Simulation summary

compound	space group	case	method	remark	result	measured
TaW2Mo	Immm	(010) surface, 6.7 Å film	DFT-PBEsol	-	γ_surf 3.5 J m-2	-
intermetallic MnFeAl4	P4/mmm	-	SevenNet-l3i5 (machine-learned potential)	-	cell volume per atom 13 Å³/atom	-
potassium thallium oxide (KTlO2)	R-3m	In-for-Tl substitution, 1 in 13	r2SCAN+D4	-	theoretical widest band gap in the vicinity of the Fermi level 1.366 eV; theoretical energy separation between the highest filled and lowest empty states 1.366 eV	-
Pt2AuAg3	P-3m1	(0001) surface, 7.1 Å film	DFT-HSE06	-	mean density of states in a window of roughly ±0.2 eV centred on EF 0.348 states/eV per atom	-
intermetallic HfZrBi	Pnma	-	TASK	-	mean density of states in a window of roughly ±0.4 eV centred on EF 0.597 states/eV per atom	-
(110) intermetallic Ag4Cu surface	P4/mmm	8.0 Å film	DFT-r2SCAN	-	theoretical VBM–CBM gap 0.0 eV	-
intermetallic LiZrCu4	F-43m	-	DFT-HSE06	-	theoretical VBM–CBM gap 0.0 eV	-
intermetallic La6Sc3CoPt5	Cmmm	close pair	DFT-r2SCAN	-	shortest Co···Co pair distance d_min 3.254 angstrom	-
Sc2HfIn	P4/mmm	(110) surface, 9.2 Å film	DFT-HSE06	-	WF 3.7 eV	-
indium orthovanadate-V	-	Ga-for-vanadium substitution, 1 in 4	DFT-r2SCAN	-	energy of substitution 6.3 eV	-
(110) sodium hyperoxide surface	Pa-3	7.7 Å film	r2SCAN+D4	doubtful: it includes the strain energy of another functional's geometry	γ_surf 0.0 J m-2	-
(101) intermetallic Mg4AlSn surface	P4/mmm	7.7 Å film	vdW-DF-C09	-	mean density of states in a window of roughly ±0.2 eV centred on EF 0.239 states/eV per atom	-
CdCr2SnO6	R3	-	DFT-r2SCAN	-	largest on-site spin moment 2.890 μB	-
La4Cs4SeS3Te4	R3m	-	PET-OMAD-S (machine-learned potential)	-	GH 14.74 GPa; Young's modulus (Voigt–Reuss–Hill average) 37.94 GPa; C11 48.21 GPa; C12 18.71 GPa; C13 19.68 GPa; C33 55.37 GPa	-
(100) InGa2As2Sb surface	Imm2	6.3 Å film	DFT-r2SCAN	-	theoretical VBM–CBM gap 0.5 eV	-
hcp nickel	-	substitutional Re impurity, 1 in 36	DFT-r2SCAN	-	mean density of states in a window of roughly ±0.4 eV centred on EF 1.377 states/eV per atom; spin polarization around the Fermi energy -67.67 %; largest on-site spin moment 0.777 μB	-
Ag7In6	R-3m	(10-11) surface, 9.6 Å film	DFT-r2SCAN	-	γ_surf 0.6 J m-2	-
(11-20) intermetallic FeCo3Ni3 surface	R3m	4.9 Å film	PBEsol+DMFT	-	long-time d-shell moment in the paramagnet (maximum over sites) 2.698 μB; largest unscreened (instantaneous) d-shell local moment 2.871 μB	-
CaCuBi2	P4/nmm	Sb substituting for Bi (8-fold site), 1 in 16	optPBE-vdW	doubtful	mean density of states in a window of roughly ±0.4 eV centred on EF 0.454 states/eV per atom	-
yttrium nickel silicide (YNiSi)	I41md	neutral Ni vacancy, 30-atom cell, from the pure elements	DFT-PBEsol	-	formation energy 1.8 eV	-
SrCr2P2	I4/mmm	-	DFT-PBEsol	-	mean density of states in a window of roughly ±0.4 eV centred on EF 0.690 states/eV per atom; largest on-site spin moment 1.346 μB	-
(010) Rh2O3(II)-type indium sesquioxide surface	-	5.5 Å film	DFT-PBEsol	-	E_vac − E_CBM 5.7 eV	In2O3 (Ia-3): electron affinity = 4.45 eV
gallium aluminum nitride (Ga7AlN8)	P3m1	Mg-for-Ga substitution (site 2 of 7), 3.57% Mg	DFT-HSE06	-	theoretical widest band gap in the vicinity of the Fermi level 3.191 eV; theoretical energy separation between the highest filled and lowest empty states 0.000 eV	-
In2TeS4	I4/m	neutral Te vacancy, 28-atom cell	DFT (LDA)	doubtful: the moment doesn't fit the electron count, so bands are partly filled on this k-mesh	total magnetic moment per cell 1.351 μB; largest on-site spin moment 0.147 μB	-